Computed values

Europium-151 Mössbauer spectra of tetragonal EuAmV$_2$O$_8$ (I$\bar{4}$m2) was studied in DFT-r2SCAN, where its europium isomer shift referenced to EuF$_3$ equals -1.7 mm/s.

Heusler DyAg2In was studied in DFT-r2SCAN, where its average QTAIM atomic volume of Dy equals 16.7 Å^3, its average QTAIM atomic volume of Ag equals 22.1 Å^3 and its average QTAIM atomic volume of In equals 22.2 Å^3.

tetragonal Cs$_2$TlSn$_2$Br$_7$ (I4/mmm) was studied in r2SCAN+rVV10, where its EFG V$_{zz}$ (Cs) equals -3.13 ×10²¹ V/m², its EFG asymmetry (Cs) equals 0.00, its magnitude of the Cs quadrupole coupling constant equals 0.260 MHz, its maximum cesium nuclear quadrupole resonance (NQR) frequency equals 0.056 MHz, its EFG V$_{zz}$ (Tl) equals 0.21 ×10²¹ V/m² and its EFG asymmetry (Tl) equals 0.00.

monoclinic Sr$_5$YSe$_6$ (C2/m) was studied in r2SCAN+rVV10, where its imaginary part of the interband dielectric function at 0.5 eV equals 1.3, its imaginary part of the interband dielectric function at 0.75 eV equals 0.31, its imaginary part of the interband dielectric function at 1 eV equals 0.08, its imaginary part of the interband dielectric function at 1.25 eV equals 0.12, its imaginary part of the interband dielectric function at 1.5 eV equals 0.22 and its imaginary part of the interband dielectric function at 2 eV equals 0.24.